First-principles data

ωB97M-V//ωB97X-D3(BJ) predicts that the gas-phase ligand exchange Ta((CH3)3CN)(N(CH3)2)3 + BCl3 → Ta((CH3)3CN)(N(CH3)2)2Cl + BCl2N(CH3)2 (remark: not checked against measurements) has an enthalpy of reaction at 298 K of -159.1 kJ/mol, a molar Gibbs energy change on reaction at 100 °C and a pressure of 1 bar of -163.8 kJ/mol, a molar Gibbs energy change on reaction at 200 °C and a pressure of 1 bar of -165.1 kJ/mol, a molar Gibbs energy change on reaction at 300 °C and a pressure of 1 bar of -166.4 kJ/mol and a molar Gibbs energy change on reaction at 400 °C and a pressure of 1 bar of -167.6 kJ/mol.